Calculated properties

HSE06-D3(BJ)//r2SCAN+rVV10 run on a-Si₃N₄ with 4.3 NH₂/nm² and 4.3 NH/nm², reaction N-H* + SiMe3Cl → N-SiMe3* + HCl (SiMe3Cl = chlorotrimethylsilane), 1.16 nm² cell (remark: r2SCAN+rVV10 missed its lab check on barriers; its edge-sharing tetrahedra may be unusually reactive; one patch of a glass that a learned potential made; the slab has a lower form) finished: activation barrier (from the adsorbed state) = 0.91 eV, transition-state energy (relative to the separated reactants) = 0.25 eV
rev-vdW-DF2//r2SCAN+rVV10 run on otherwise bare Si(001)-(2×1), reaction Cl* + H* → HCl(g) (recombinative desorption) at neighbouring atoms of two dimers in one row (Ge-Cl and Ge-H), 2.36 nm² cell (remark: r2SCAN+rVV10 missed its lab check on barriers; a state with two lone dangling bonds may have a lower, spin-polarized form) finished: activation barrier = 1.01 eV, reverse barrier (from the adsorbed products) = 0.01 eV, overall barrier (largest rise from any state to a later one, desorption included) = 1.36 eV
r2SCAN+rVV10 run on Si(111) with one H bonded to every outermost Si atom, etch step (*Si)SiF3 + H(g) → *Si• + SiHF3(g) (H• breaking the last Si-Si back bond), 1.15 nm² cell (remark: this method missed its lab check on barriers; no saddle was found; semilocal DFT tends to lower or remove radicals' barriers) finished: activation barrier (from the start of the path) = 0.00 eV, overall barrier (largest rise from any state to a later one, desorption included) = 0.20 eV
ωB97M-V//r2SCAN+rVV10 with a CCSD(T) cluster correction run on SiO₂(101) surface (α-cristobalite) bearing 4.9 OH/nm² as single silanols, reaction O-H* + SiMe3Cl → O-SiMe2Cl* + CH4 (first ligand exchange), 1.63 nm² cell (remark: r2SCAN+rVV10 missed its lab check on barriers; a lower path may exist; other bonds change too) finished: activation barrier (from the adsorbed state) = 2.07 eV, transition-state energy (relative to the separated reactants) = 1.52 eV, reverse barrier (from the adsorbed products) = 3.20 eV, overall barrier (largest rise from any state to a later one, desorption included) = 2.07 eV
r2SCAN+rVV10 run on clean Si(001)-(2×1) under +3.0% biaxial strain, reaction N (adatom) + Si (top layer) → N (top layer) + Si (adatom) (an adatom's exchange into the top layer), 2.51 nm² cell (remark: not checked against measurements; a bare dimer is flat rather than buckled in some state; its electronic state is in doubt; on this stretched face a flat dimer may be lower) finished: activation barrier = 1.26 eV, reverse barrier (from an intermediate) = 0.90 eV
ωB97M-V//r2SCAN+rVV10 run on m-HfO₂(001) surface hydroxylated with 7.6 bridge-bonded OH per nm², reaction O-H* + ZrCp(NMe2)3 → O-Zr(C5H5)(NMe2)2* + HNMe2 (first ligand exchange), 1.06 nm² cell (remark: r2SCAN+rVV10 missed its lab check on barriers; a lower path may exist; crowded by its periodic images) finished: activation barrier (from the adsorbed state) = 0.27 eV, transition-state energy (relative to the separated reactants) = -1.28 eV, reverse barrier (from the adsorbed products) = 0.59 eV
rev-vdW-DF2//r2SCAN+rVV10 run on clean (001) facet of β-Mo₂N, etch step HBr(g) → Br (on 2 Mo) + H (on 1 N) (HBr splitting its H-Br bond, starting over Mo and N), 1.44 nm² cell (remark: not checked against measurements; its electronic state is in doubt; r2SCAN+rVV10's magnetism here may be an artefact; the surface is metastable, as it has a lower form) finished: activation barrier (from the adsorbed state) = 0.04 eV, transition-state energy (relative to the separated reactants) = -0.40 eV, reverse barrier = 1.38 eV, overall barrier (largest rise from any state to a later one) = 0.04 eV
r2SCAN+rVV10 run on TiN(111), with a full layer of O in the places of the next N, and H on one O in three, reaction O-H* + SiMe3(NMe2) → O-SiMe3* + HNMe2 (first ligand exchange), 0.93 nm² cell (remark: this method missed its lab check on barriers; a higher saddle may lie on the way; the saddle covers only a later part of the step) finished: activation barrier (from an intermediate) = 1.46 eV, transition-state energy (relative to the separated reactants) = 0.22 eV, reverse barrier (from the adsorbed products) = 1.54 eV, overall barrier (largest rise from any state to a later one, desorption included) = 1.46 eV
r2SCAN+rVV10 run on clean Ge(001) 2×1, reaction NH3(g) → NH2* + H* (dissociative adsorption) at the two atoms of one dimer (bare Ge and bare Ge), 2.56 nm² cell (remark: this method missed its lab check on barriers) finished: activation barrier (from the adsorbed state) = 1.32 eV, transition-state energy (relative to the separated reactants) = 0.12 eV, reverse barrier = 1.13 eV
rev-vdW-DF2//r2SCAN+rVV10 run on clean molybdenum (110) surface, reaction Mo(cht)(CO)3 → Mo(cht)(CO)2* + CO* (Mo(cht)(CO)3 = tricarbonyl(cycloheptatriene)molybdenum), 1.12 nm² cell (remark: r2SCAN+rVV10 missed its lab check on barriers; a higher saddle may lie on the way; the adsorbed molecule has a nearly broken bond) finished: activation barrier (from the adsorbed state) = 0.39 eV
RPBE//r2SCAN+rVV10 run on hydroxylated α-Al2O3(0001), with 15.3 bridging OH per nm², reaction O-H* + AlMe2(OiPr) → O-AlMe2* + iPrOH (first ligand exchange), 1.37 nm² cell (remark: r2SCAN+rVV10 missed its lab check on barriers) finished: activation barrier (from the adsorbed state) = 0.65 eV, transition-state energy (relative to the separated reactants) = 0.07 eV, reverse barrier (from the adsorbed products) = 0.39 eV, overall barrier (largest rise from any state to a later one, desorption included) = 0.65 eV
r2SCAN+rVV10 run on fluorine-passivated wurtzite ZnO(101̄0) with 11.9 fluorine atoms per nm², ligand transfer F* + CCl4 → Cl* + CFCl3, which hands Cl to a top Zn atom (originally bonded to 4 F and 1 O), 1.34 nm² cell (remark: this method missed its lab check on barriers; a higher saddle may lie on the way; the surface is metastable, as it has a lower form) finished: activation barrier (from the adsorbed state) = 0.44 eV, transition-state energy (relative to the separated reactants) = -0.08 eV, reverse barrier (from an intermediate) = 0.66 eV